Computed values

| Compound | Case | Functional | Remark | Quadrupole coupling C_Q of ⁶⁷Zn [MHz] |
|---|---|---|---|---|
| a-InGaZnO₄ (low density, 5.53 g/cc) | Zn atom (bonded to 4 O at 1.91 to 2.03 Å), sample 3, generated by quenching, no defect introduced | HSE06 on r2SCAN geometries | such values missed their lab check; a learned potential made the glass | -24.0 |